{"formula": "GeHf3O8", "sg": "No. 38", "xc": "LAK", "remark": "doubtful: it includes the strain energy of another functional's geometry", "energy relative to the Pmmm order [meV/atom]": -6.918}
{"formula": "ZrGe2SiO8", "sg": "No. 38", "xc": "r2SCAN meta-GGA", "energy relative to the Pmmm order [meV/atom]": -21.41}
{"formula": "SnGeSi2O8", "sg": "P2/m", "xc": "WC", "remark": "doubtful: it includes the strain energy of another functional's geometry", "energy relative to the Pmmm order [meV/atom]": -21.81}
{"formula": "Mg3CdF8", "sg": "No. 38", "xc": "DFT (PBEsol)", "energy relative to the Pmmm order [meV/atom]": -13.60}